Simulation summary

Ca₇H₁₂Cl₂ [P6̄, No. 174] | r2SCAN meta-GGA (remark: signs depend on the cell's orientation) | nonlinear optical coefficient d11 0.21 pm/V | nonlinear optical coefficient d22 0.10 pm/V
Ba₈In₈O₁₉ [Cm, No. 8] | r2SCAN meta-GGA (remark: signs depend on the cell's orientation) | nonlinear optical coefficient d31 1.81 pm/V | nonlinear optical coefficient d32 -1.26 pm/V | nonlinear optical coefficient d33 1.14 pm/V | nonlinear optical coefficient d12 -0.73 pm/V | nonlinear optical coefficient d13 0.47 pm/V | nonlinear optical coefficient d11 -0.38 pm/V
K₃B₃O₄(OH)₄·2H₂O [Cmc2₁, No. 36] | r2SCAN meta-GGA (remark: signs depend on the cell's orientation) | nonlinear optical coefficient d33 0.63 pm/V | nonlinear optical coefficient d32 -0.40 pm/V | nonlinear optical coefficient d31 -0.05 pm/V
MgCdO₂ [R3m, No. 160] | r2SCAN meta-GGA (remark: signs depend on the cell's orientation) | nonlinear optical coefficient d22 -15.3 pm/V | nonlinear optical coefficient d31 -13.7 pm/V | nonlinear optical coefficient d33 -11.0 pm/V
Tm(HCO2)3 [R3m] | r2SCAN meta-GGA (remark: signs depend on the cell's orientation) | nonlinear optical coefficient d22 1.88 pm/V | nonlinear optical coefficient d33 -0.57 pm/V | nonlinear optical coefficient d31 -0.31 pm/V
CaAl₂SiN₄ [Pmn2₁, No. 31] | r2SCAN meta-GGA (remark: signs depend on the cell's orientation) | nonlinear optical coefficient d31 2.01 pm/V | nonlinear optical coefficient d33 -0.57 pm/V | nonlinear optical coefficient d32 0.44 pm/V
YZrF₇ [P2₁, No. 4] | r2SCAN meta-GGA (remark: signs depend on the cell's orientation) | nonlinear optical coefficient d22 -0.06 pm/V | nonlinear optical coefficient d14 -0.03 pm/V | nonlinear optical coefficient d16 0.02 pm/V | nonlinear optical coefficient d23 -0.01 pm/V
IrSi₃P₂ [P1, No. 1] | r2SCAN meta-GGA (remark: signs depend on the cell's orientation) | nonlinear optical coefficient d22 11.0 pm/V | nonlinear optical coefficient d23 8.70 pm/V | nonlinear optical coefficient d31 4.94 pm/V | nonlinear optical coefficient d32 2.26 pm/V
NH₄AgMoS₄ [I4̄, No. 82] | r2SCAN meta-GGA (remark: signs depend on the cell's orientation) | nonlinear optical coefficient d14 -33.5 pm/V | nonlinear optical coefficient d31 -7.47 pm/V
SrIn₂As₂O₇ [R32, No. 155] | r2SCAN meta-GGA (remark: signs depend on the cell's orientation) | nonlinear optical coefficient d11 2.75 pm/V
CuAlS2 [P-4m2] | r2SCAN meta-GGA (remark: signs depend on the cell's orientation) | nonlinear optical coefficient d31 7.55 pm/V
TlBSe₃ [Cc, No. 9] | r2SCAN meta-GGA (remark: signs depend on the cell's orientation) | nonlinear optical coefficient d33 58.8 pm/V | nonlinear optical coefficient d31 -26.2 pm/V | nonlinear optical coefficient d11 21.1 pm/V | nonlinear optical coefficient d12 9.45 pm/V | nonlinear optical coefficient d13 8.50 pm/V | nonlinear optical coefficient d32 -3.16 pm/V
MgZn₃S₄ [I4̄2m, No. 121] | r2SCAN meta-GGA (remark: signs depend on the cell's orientation) | nonlinear optical coefficient d14 -6.85 pm/V
NaBaIrH₆ [F4̄3m, No. 216] | r2SCAN meta-GGA (remark: signs depend on the cell's orientation) | nonlinear optical coefficient d14 -6.13 pm/V
Mo₃Se₄S₂ [P3m1, No. 156] | r2SCAN meta-GGA (remark: signs depend on the cell's orientation) | nonlinear optical coefficient d33 -10.2 pm/V | nonlinear optical coefficient d22 -5.91 pm/V | nonlinear optical coefficient d31 3.90 pm/V
rhombohedral Ca3SiO5 [R3m] | r2SCAN meta-GGA (remark: signs depend on the cell's orientation) | nonlinear optical coefficient d33 -0.38 pm/V | nonlinear optical coefficient d22 -0.25 pm/V | nonlinear optical coefficient d31 0.22 pm/V
Zn₂MoO₄(TeO₃) [P2₁, No. 4] | r2SCAN meta-GGA (remark: signs depend on the cell's orientation) | nonlinear optical coefficient d16 -0.93 pm/V | nonlinear optical coefficient d14 0.59 pm/V | nonlinear optical coefficient d23 -0.42 pm/V | nonlinear optical coefficient d22 -0.41 pm/V
Sr₂MgSnO₅ [Cmc2₁, No. 36] | r2SCAN meta-GGA (remark: signs depend on the cell's orientation) | nonlinear optical coefficient d32 2.18 pm/V | nonlinear optical coefficient d31 -0.95 pm/V | nonlinear optical coefficient d33 -0.19 pm/V
HoHO [F-43m] | r2SCAN meta-GGA (remark: signs depend on the cell's orientation) | nonlinear optical coefficient d14 4.31 pm/V
BiRhS [P213] | r2SCAN meta-GGA (remark: signs depend on the cell's orientation) | nonlinear optical coefficient d14 -192 pm/V
MgCdTeSe [Cc, No. 9] | r2SCAN meta-GGA (remark: signs depend on the cell's orientation) | nonlinear optical coefficient d32 -19.9 pm/V | nonlinear optical coefficient d31 19.5 pm/V | nonlinear optical coefficient d11 3.29 pm/V | nonlinear optical coefficient d13 -1.55 pm/V | nonlinear optical coefficient d12 -1.11 pm/V | nonlinear optical coefficient d33 -0.27 pm/V
ZrPdSn [F4̄3m, No. 216] | r2SCAN meta-GGA (remark: signs depend on the cell's orientation) | nonlinear optical coefficient d14 -150 pm/V
La3CuSnSe7 [P63] | r2SCAN meta-GGA (remark: signs depend on the cell's orientation) | nonlinear optical coefficient d31 17.7 pm/V | nonlinear optical coefficient d33 -13.2 pm/V
AgBi₂SbS₆ [R3, No. 146] | r2SCAN meta-GGA (remark: signs depend on the cell's orientation) | nonlinear optical coefficient d11 38.1 pm/V | nonlinear optical coefficient d33 -35.4 pm/V | nonlinear optical coefficient d22 -28.8 pm/V | nonlinear optical coefficient d31 15.3 pm/V
SrGa₂O₄ [P2₁, No. 4] | r2SCAN meta-GGA (remark: signs depend on the cell's orientation) | nonlinear optical coefficient d23 0.64 pm/V | nonlinear optical coefficient d22 -0.45 pm/V | nonlinear optical coefficient d14 -0.21 pm/V | nonlinear optical coefficient d16 0.09 pm/V
Ga3BN4 [Cm] | r2SCAN meta-GGA (remark: signs depend on the cell's orientation) | nonlinear optical coefficient d31 -2.50 pm/V | nonlinear optical coefficient d33 -2.34 pm/V | nonlinear optical coefficient d13 1.58 pm/V | nonlinear optical coefficient d32 1.40 pm/V | nonlinear optical coefficient d11 -0.98 pm/V | nonlinear optical coefficient d12 0.58 pm/V
Cd4TeSe3 [Pmm2] | r2SCAN meta-GGA (remark: signs depend on the cell's orientation) | nonlinear optical coefficient d32 -41.9 pm/V | nonlinear optical coefficient d31 41.7 pm/V | nonlinear optical coefficient d33 -0.45 pm/V
BaPd(IO3)4 [P1] | r2SCAN meta-GGA (remark: signs depend on the cell's orientation) | nonlinear optical coefficient d33 -13.1 pm/V | nonlinear optical coefficient d23 3.67 pm/V | nonlinear optical coefficient d32 -3.06 pm/V | nonlinear optical coefficient d13 2.60 pm/V | nonlinear optical coefficient d11 2.21 pm/V | nonlinear optical coefficient d12 1.02 pm/V
C₁₂H₂₂CaO₁₄ [C2, No. 5] | r2SCAN meta-GGA (remark: signs depend on the cell's orientation) | nonlinear optical coefficient d22 -0.41 pm/V | nonlinear optical coefficient d23 -0.18 pm/V | nonlinear optical coefficient d14 0.06 pm/V | nonlinear optical coefficient d16 -0.06 pm/V
Ca₃Ti₂O₇ [Imm2, No. 44] | r2SCAN meta-GGA (remark: signs depend on the cell's orientation) | nonlinear optical coefficient d32 4.16 pm/V | nonlinear optical coefficient d33 4.15 pm/V | nonlinear optical coefficient d31 3.32 pm/V
K2NiF4-type SrLaCoO₄ [I4mm, No. 107] | r2SCAN meta-GGA (remark: signs depend on the cell's orientation) | nonlinear optical coefficient d33 -26.2 pm/V | nonlinear optical coefficient d31 -16.4 pm/V
CaLaAgF₆ [P3, No. 143] | r2SCAN meta-GGA (remark: signs depend on the cell's orientation) | nonlinear optical coefficient d11 -0.53 pm/V | nonlinear optical coefficient d33 -0.31 pm/V | nonlinear optical coefficient d22 0.29 pm/V | nonlinear optical coefficient d31 0.07 pm/V